Computed values

We ran harmonic transition-state theory on RPBE//rev-vdW-DF2 on the step in which adsorbed CCCH2CH2CHO and adsorbed O react to give adsorbed CCCH2CH2CO and adsorbed OH on Ir(100) and found that its lg(kf/s⁻¹) at 200 °C, site-normalised, unit coverages is 9.3, its lg(kf/s⁻¹) at 300 °C, site-normalised, unit coverages is 10.0, its lg(kf/s⁻¹) at 400 °C, site-normalised, unit coverages is 10.4 and its log10 of the reverse rate coefficient in s⁻¹ per surface site at 300 °C, for unit coverages of the reacting species is 3.2.